Crystal & Space group & Case & Theory & Remark & Result \\
\hline
ZrNi$_4$As$_2$ & No. 136 & (211)-oriented surface & RPBE & - & RPBE adsorption energy of H -0.52 eV; RPBE adsorption energy of N -0.22 eV; hydrogen adsorption energy minus nitrogen adsorption energy calculated with the RPBE functional -0.30 eV \\
L12 Fe$_3$Ga & - & (111)-oriented surface & RPBE & - & RPBE adsorption energy of H -0.87 eV; adsorption energy of OH calculated with the RPBE functional -0.48 eV; relative adsorption energy E$_{ad}$(H) − E$_{ad}$(OH) at the RPBE level -0.39 eV \\
PrMoO$_4$Br & No. 12 & (100)-oriented surface & RPBE & - & RPBE adsorption energy of H 0.75 eV \\
SrCuSn$_2$ & No. 63 & - & RPBE & - & RPBE adsorption energy of H 0.21 eV \\
TlAg$_2$GaTe$_4$ & No. 82 & (100)-oriented surface & RPBE & relaxed again to a volume 14% larger than its try's & RPBE adsorption energy of H 0.57 eV \\
Zr$_4$Co$_2$In$_5$ & No. 10 & (10$\bar{1}$)-oriented surface & RPBE & - & RPBE adsorption energy of H -0.42 eV; RPBE adsorption energy of N -0.68 eV; hydrogen adsorption energy minus nitrogen adsorption energy calculated with the RPBE functional 0.26 eV \\
CuAuSn & No. 139 & (001)-oriented surface & RPBE & - & RPBE adsorption energy of H 0.44 eV; RPBE adsorption energy of O 1.81 eV; hydrogen adsorption energy minus oxygen adsorption energy calculated with the RPBE functional -1.38 eV \\
YZr$_3$N$_4$ & No. 221 & (100)-oriented surface & RPBE & - & RPBE adsorption energy of H -0.32 eV; adsorption energy of OH calculated with the RPBE functional -1.50 eV; relative adsorption energy E$_{ad}$(H) − E$_{ad}$(OH) at the RPBE level 1.18 eV \\
Mn$_3$N & No. 182 & (11$\bar{2}$1)-oriented surface & RPBE & - & RPBE adsorption energy of H -0.63 eV \\
Ta$_2$Mn$_3$Ir & No. 194 & (10$\bar{1}$0)-oriented surface, slab: large & RPBE & - & RPBE adsorption energy of H -0.78 eV; RPBE adsorption energy of S -3.16 eV; hydrogen adsorption energy minus sulfur adsorption energy calculated with the RPBE functional 2.38 eV \\
Ti$_5$Te$_4$ & No. 87 & (110)-oriented surface & RPBE & - & RPBE adsorption energy of H 0.27 eV; RPBE adsorption energy of Cl -1.38 eV; hydrogen adsorption energy minus chlorine adsorption energy calculated with the RPBE functional 1.65 eV \\
NbGe2 & P6222 & (11-21) surface & RPBE & - & RPBE adsorption energy of H 0.00 eV; RPBE adsorption energy of N -0.38 eV; hydrogen adsorption energy minus nitrogen adsorption energy calculated with the RPBE functional 0.37 eV \\